We ran r²SCAN on orthorhombic AlGaRh$_{2}$Ta$_{2}$ (space group Amm2) and found that its volume is 15.1 A^3/atom. When hexagonal NbS$_{8}$Ta$_{2}$W (space group P$\bar{6}$m2) is calculated with HISS, the electronic DOS in a window of about ±0.4 eV centered on the Fermi energy is 0.418 states/eV per atom. We ran PBEsol on the Pb$_\text{Cu}$ defect (6-fold site) in rhombohedral CaCu$_{4}$P$_{2}$ (space group R$\bar{3}$m) (site fraction 1/16) and found that its substitutional energy is 2.73 eV. We ran r²SCAN+SOC on Ca3YAl8 (space group P3m1) and found that its electronic DOS in a window of about ±0.4 eV centered on the Fermi energy is 0.489 states/eV per atom. We ran PBEsol on a (1 1 0)-oriented surface of tetragonal ordered Mg$_{0.8}$Zn$_{0.2}$Cu (space group P4/mmm) (4.4 Å thick) (remark: doubtful) and found that its electronic DOS in a window of about ±0.2 eV centered on the Fermi energy is 0.436 states/eV per atom. When a (10$\bar{1}$0)-oriented surface of trigonal ordered Hf$_{0.5}$Ti$_{0.5}$N (space group P$\bar{3}$m1) (8.9 Å thick) is calculated with r²SCAN, the electronic DOS in a window of about ±0.2 eV centered on the Fermi energy is 0.343 states/eV per atom. When a (10$\bar{1}$0)-oriented surface of hexagonal As$_{2}$GaY$_{6}$ (space group P$\bar{6}$2m) (13.6 Å thick) is calculated with PBEsol, the specific surface energy is 0.83 J m-2. We ran PBEsol on the (100) surface of CdZn2Te3 (space group Cmc21) (6.6 Å film) and found that its calculated E$_{g}$ is 2.05 eV.